Computed values

[HSE06-D3(BJ)//r2SCAN+rVV10 with a CCSD(T) cluster correction] (111) surface of silicon with one F atop every top-layer Si atom, etch step (*Si)3Si• + CCl4(g) → (*Si)3SiCl + CCl3(g) (the dangling bond taking Cl from CCl4), 1.15 nm^2 surface supercell (remark: this method missed its lab check on barriers; no saddle was found; semilocal DFT tends to lower or remove radicals' barriers; the barrier from the intact adsorbed state is unknown): overall barrier (largest rise from any state to a later one, desorption included) = 0.28 eV
[RPBE on rescaled rev-vdW-DF2 geometries] N diffusing outward at the Rh(111) surface, N coverage 10.6 nm⁻² (6 per cell), least strongly bound atom, lowest-energy site at depth 2.15–4.3 Å → lowest-energy subsurface site at depth ≤ 2.15 Å, others stay on the surface (remark: not checked against measurements): overall barrier (without zero-point energy) = 0.93 eV